We ran r2SCAN meta-GGA on Ca8Au3As2 (Cmmm) and found that its field gradient Vzz (As) is -0.76 ×10²¹ V/m², its field gradient's asymmetry (As) is 0.52, its quadrupole coupling size (As) is 5.71 MHz and its highest NQR line (As) is 2.98 MHz.
We ran r2SCAN meta-GGA on tetragonal ordered Rb0.75Na0.25F (I4/mmm) and found that its field gradient Vzz (Na) is -2.06 ×10²¹ V/m², its field gradient's asymmetry (Na) is 0.00, its quadrupole coupling size (Na) is 5.19 MHz and its highest NQR line (Na) is 2.59 MHz.
When rhombohedral B36CMg3Si9 (R3m) is calculated with r2SCAN meta-GGA, the field gradient Vzz (Mg) is 0.37 ×10²¹ V/m², the field gradient's asymmetry (Mg) is 0.57, the quadrupole coupling size (Mg) is 1.78 MHz, the highest NQR line (Mg) is 0.504 MHz, the field gradient Vzz (C) is -0.86 ×10²¹ V/m² and the field gradient's asymmetry (C) is 0.00.
We ran r2SCAN meta-GGA on monoclinic Tl2HgNp3O12 (thallium mercury neptunium oxide) (C2/m) and found that its field gradient Vzz (Tl) is -10.9 ×10²¹ V/m² and its field gradient's asymmetry (Tl) is 0.85.
When tetragonal Ir2ZnSn intermetallic (I4/mmm) is calculated with r2SCAN meta-GGA, the field gradient Vzz (Zn) is -1.91 ×10²¹ V/m², the field gradient's asymmetry (Zn) is 0.00, the quadrupole coupling size (Zn) is 5.65 MHz, the highest NQR line (Zn) is 1.69 MHz, the field gradient Vzz (Sn) is -4.62 ×10²¹ V/m² and the field gradient's asymmetry (Sn) is 0.00.
When monoclinic Sc4Ru2In5 intermetallic (P2/m) is calculated with r2SCAN meta-GGA, the field gradient Vzz (Ru) is -7.86 ×10²¹ V/m², the field gradient's asymmetry (Ru) is 0.59, the quadrupole coupling size (Ru) is 87.4 MHz and the highest NQR line (Ru) is 24.7 MHz.
We ran r2SCAN meta-GGA on YSc2Mg5 (I4/mmm) and found that its field gradient Vzz (Y) is -3.57 ×10²¹ V/m², its field gradient's asymmetry (Y) is 0.00, its field gradient Vzz (Sc) is 1.12 ×10²¹ V/m², its field gradient's asymmetry (Sc) is 0.00, its quadrupole coupling size (Sc) is 5.98 MHz and its highest NQR line (Sc) is 1.28 MHz.
We ran r2SCAN meta-GGA on Hf4Al2CN (P-3m1) and found that its field gradient Vzz (N) is -0.31 ×10²¹ V/m², its field gradient's asymmetry (N) is 0.00, its quadrupole coupling size (N) is 0.152 MHz and its highest NQR line (N) is 0.114 MHz.
We ran r2SCAN meta-GGA on orthorhombic LuZrGe4 (lutetium zirconium germanide) (Amm2) and found that its field gradient Vzz (Lu) is -4.35 ×10²¹ V/m², its field gradient's asymmetry (Lu) is 0.75, its quadrupole coupling size (Lu) is 367 MHz, its highest NQR line (Lu) is 73.9 MHz, its field gradient Vzz (Zr) is -1.58 ×10²¹ V/m² and its field gradient's asymmetry (Zr) is 0.76.
When monoclinic GeNiTe (P21/c) is calculated with r2SCAN meta-GGA, the field gradient Vzz (Ni) is -0.75 ×10²¹ V/m², the field gradient's asymmetry (Ni) is 0.92, the quadrupole coupling size (Ni) is 2.94 MHz, the highest NQR line (Ni) is 1.67 MHz, the field gradient Vzz (Ge) is 11.1 ×10²¹ V/m² and the field gradient's asymmetry (Ge) is 0.51.
When tetragonal Y2TiRh5B2 (yttrium titanium rhodium boride) (P4/mbm) is calculated with r2SCAN meta-GGA, the field gradient Vzz (B) is -0.23 ×10²¹ V/m², the field gradient's asymmetry (B) is 0.18, the quadrupole coupling size (B) is 0.223 MHz and the highest NQR line (B) is 0.112 MHz.
We ran r2SCAN meta-GGA on tetragonal Ba4PdGa4 intermetallic (P42/nmc) and found that its field gradient Vzz (Ba) is 5.07 ×10²¹ V/m², its field gradient's asymmetry (Ba) is 0.73, its quadrupole coupling size (Ba) is 28.9 MHz, its highest NQR line (Ba) is 15.7 MHz, its field gradient Vzz (Ga) is -2.90 ×10²¹ V/m² and its field gradient's asymmetry (Ga) is 0.28.
When Ba3GeN (C2/m) is calculated with r2SCAN+rVV10, the field gradient Vzz (Ge) is 4.85 ×10²¹ V/m², the field gradient's asymmetry (Ge) is 0.02, the quadrupole coupling size (Ge) is 23.0 MHz, the highest NQR line (Ge) is 3.83 MHz, the field gradient Vzz (N) is -0.79 ×10²¹ V/m² and the field gradient's asymmetry (N) is 0.77.
When orthorhombic RbZnScF6 (rubidium zinc scandium fluoride) (Imma) is calculated with r2SCAN meta-GGA, the field gradient Vzz (Rb) is -1.80 ×10²¹ V/m², the field gradient's asymmetry (Rb) is 0.47, the quadrupole coupling size (Rb) is 5.80 MHz, the highest NQR line (Rb) is 3.01 MHz, the field gradient Vzz (Zn) is -4.37 ×10²¹ V/m² and the field gradient's asymmetry (Zn) is 0.23.
When tetragonal LiZrPd intermetallic (P4/nmm) is calculated with r2SCAN meta-GGA, the field gradient Vzz (Li) is -0.02 ×10²¹ V/m², the field gradient Vzz (Zr) is 3.38 ×10²¹ V/m², the field gradient's asymmetry (Zr) is 0.00, the quadrupole coupling size (Zr) is 14.4 MHz, the highest NQR line (Zr) is 4.31 MHz and the field gradient Vzz (Pd) is -6.46 ×10²¹ V/m².
We ran r2SCAN meta-GGA on Rh2AuAl3 (P4/mmm) and found that its field gradient Vzz (Rh) is 1.74 ×10²¹ V/m² and its field gradient's asymmetry (Rh) is 0.00.
When TlSrSeCl (R3m) is calculated with r2SCAN+rVV10, the field gradient Vzz (Se) is 0.44 ×10²¹ V/m², the field gradient's asymmetry (Se) is 0.00, the field gradient Vzz (Cl) is -1.08 ×10²¹ V/m², the field gradient's asymmetry (Cl) is 0.00, the quadrupole coupling size (Cl) is 2.14 MHz and the highest NQR line (Cl) is 1.07 MHz.
When rhombohedral ordered TlMg0.5Hg0.5I3 (R3) is calculated with r2SCAN+rVV10, the field gradient Vzz (Mg) is 1.06 ×10²¹ V/m², the field gradient's asymmetry (Mg) is 0.00, the quadrupole coupling size (Mg) is 5.08 MHz and the highest NQR line (Mg) is 1.52 MHz.
We ran r2SCAN meta-GGA on hexagonal Sr2Cu6As3 (strontium copper arsenide) (P-62m) and found that its field gradient Vzz (Sr) is -0.35 ×10²¹ V/m², its field gradient's asymmetry (Sr) is 0.00, its quadrupole coupling size (Sr) is 2.57 MHz, its highest NQR line (Sr) is 0.428 MHz, its field gradient Vzz (As) is 5.55 ×10²¹ V/m² and its field gradient's asymmetry (As) is 0.20.
When orthorhombic CuAl intermetallic (Cmcm) is calculated with r2SCAN meta-GGA, the field gradient Vzz (Cu) is 3.09 ×10²¹ V/m², the field gradient's asymmetry (Cu) is 0.39, the quadrupole coupling size (Cu) is 16.4 MHz, the highest NQR line (Cu) is 8.43 MHz, the field gradient Vzz (Al) is -0.57 ×10²¹ V/m² and the field gradient's asymmetry (Al) is 0.79.
When tetragonal ordered Hf0.2Ti0.8Zn (P4/mmm) is calculated with r2SCAN meta-GGA, the field gradient Vzz (Hf) is 0.64 ×10²¹ V/m², the field gradient's asymmetry (Hf) is 0.06, the quadrupole coupling size (Hf) is 52.2 MHz and the highest NQR line (Hf) is 11.2 MHz.
We ran r2SCAN meta-GGA on tetragonal Pd9PtBi2 intermetallic (P4/mmm) and found that its field gradient Vzz (Bi) is -6.46 ×10²¹ V/m², its field gradient's asymmetry (Bi) is 0.00, its quadrupole coupling size (Bi) is 65.9 MHz and its highest NQR line (Bi) is 11.0 MHz.
When rhombohedral AgAu12Al6 intermetallic (R-3) is calculated with r2SCAN meta-GGA, the field gradient Vzz (Ag) is 5.02 ×10²¹ V/m², the field gradient's asymmetry (Ag) is 0.00, the field gradient Vzz (Al) is -2.42 ×10²¹ V/m², the field gradient's asymmetry (Al) is 0.93, the quadrupole coupling size (Al) is 8.60 MHz and the highest NQR line (Al) is 2.30 MHz.
When Mn5CuAl6 (Cmmm) is calculated with r2SCAN meta-GGA, the field gradient Vzz (Cu) is 2.96 ×10²¹ V/m², the field gradient's asymmetry (Cu) is 0.17, the quadrupole coupling size (Cu) is 15.7 MHz and the highest NQR line (Cu) is 7.91 MHz.